DFT results

Ti4CrCN4 in C2/m, monoclinic, neutral Ti vacancy (V_Ti) (next to 1 C and 5 N), relative to the pure elements, supercell of 30 atoms
functional: PBEsol
remark: not the ground state
formation energy E_f: 4.0 eV

Nb3S4 in P63/m, hexagonal, Ga at the Nb position (Ga_Nb), substitution level 1/12
functional: HSE06
density of states within about 0.4 eV of the Fermi energy: 0.181 states/eV per atom

Ca3Ag2Zn in P4/mmm, (101) surface, 13.8 Å film
functional: HSE06
work function: 3.1 eV

Sn2S3Te in P3m1, trigonal, Al at the Sn position (Al_Sn) (next to 3 S and 3 Te), substitution level 1/8
functional: mBEEF
remark: doubtful: it includes the strain energy of another functional's geometry
substitution energy E_sub: -1.8 eV

InAuZrTe3 (010) in Cmcm, orthorhombic, d_slab = 22.4 Å
functional: SG4
remark: doubtful: it includes the strain energy of another functional's geometry
surface energy: 0.1 J/m2

La2Cu2Al5Ga in Amm2
functional: MACE-MPA-0 (machine-learned potential)
bulk elastic modulus: 78 GPa

Hg2SeTe (110) in Pmn21, orthorhombic, d_slab = 12.0 Å
functional: SevenNet-0 (machine-learned potential)
surface energy: 0.1 J/m2

HfIrCoIn in F-43m, (110) surface, 6.7 Å film
functional: PBEsol+SOC
work function: 4.5 eV

CrNi4 (001) in I4/m, tetragonal, d_slab = 3.4 Å
functional: r2SCAN
work function: 4.5 eV

TiAl3N4 in I4/mmm, tetragonal, neutral N vacancy (V_N) (next to 5 Al and 1 Ti), relative to the pure elements, supercell of 40 atoms
functional: r2SCAN
formation energy E_f: 4.6 eV

ScAg8Zn2 (110) in C2/m, monoclinic, d_slab = 4.0 Å
functional: r2SCAN
surface energy: 1.2 J/m2

MoCoGa in I4mm, tetragonal
functional: PBEsol
net magnetization: 0.1 μ_B/atom